Simulation summary

r2SCAN+rVV10 gives S4I2O15 (space group P1) a largest phonon frequency in the Brillouin zone of 1448 cm⁻¹, a highest zone-center longitudinal optical phonon frequency of 1448 cm⁻¹, a phonon band center of 492 cm⁻¹, a Debye temp. (from avg. phonon frequency) of 944 K, a largest phonon band gap of 131 cm⁻¹ and a zero-point energy of 91.5 meV/atom.
r2SCAN+rVV10 predicts that MgTeO3·6H2O (space group R3) has a largest phonon frequency in the Brillouin zone of 3462 cm⁻¹ and a highest zone-center longitudinal optical phonon frequency of 3462 cm⁻¹.
r2SCAN meta-GGA predicts that LiCs2PO4 (space group Cmc2_1) has a largest phonon frequency in the Brillouin zone of 1065 cm⁻¹, a highest zone-center longitudinal optical phonon frequency of 1065 cm⁻¹, a phonon band center of 377 cm⁻¹, a Debye temp. (from avg. phonon frequency) of 723 K, a largest phonon band gap of 315 cm⁻¹ and a zero-point energy of 70.1 meV/atom.
r2SCAN+rVV10 predicts that SbSe2 (space group C2/m) has a largest phonon frequency in the Brillouin zone of 261 cm⁻¹, a phonon band center of 122 cm⁻¹, a Debye temp. (from avg. phonon frequency) of 234 K, a largest phonon band gap of 24 cm⁻¹, a zero-point energy of 22.7 meV/atom and a mass-specific isochoric heat capacity at 298 K of 0.258 J/(g K).